| Formula | Space group | System | Theory | Remark | Lattice thermal conductivity κL at 200 K [W/m-K] | Lattice thermal conductivity κL at 400 K [W/m-K] | Lattice thermal conductivity κL at 600 K [W/m-K] |
|---|---|---|---|---|---|---|---|
| zinc-blende InAs | F-43m | W on In's site, charge +1, 2 unpaired electrons, no free-carrier scattering, 1e20 defects/cm³ | r²SCAN + T-matrix and Boltzmann transport | this method missed its lab check on dopants that give free carriers; the defect's scattering is probably a little low; leaves out scattering by the defect's spin or reorientation; the host's gap nearly or wholly closes in this functional | 26.4 | 13.5 | 8.64 |